DFT results

Compound, Space group, Case, Method, Calculated band gap [eV]
Ni7Li, "Fm-3m, #225", on the lattice of PtNi7, PBEsol+DMFT, 0.00
MgCaRb2As2, "P-4m2, #115", on the lattice of Rb2CaMgSb2, HSE06, 1.13